First-principles data

Task: estimate the HSE06-D3(BJ) on r2SCAN+rVV10 geometries result for one H2 molecule on free-standing monolayer h-BN with a four-atom hole (one N and its three neighbours) whose 6 rim atoms each carry one H (remark: r2SCAN+rVV10 missed its lab check on the few such cases measured; partly strain, at r2SCAN+rVV10's lattice constant).
Answer: ΔE_TS for permeation (vs. free gas) 0.38 eV and energy difference between the permeation transition state and the physisorbed state 0.47 eV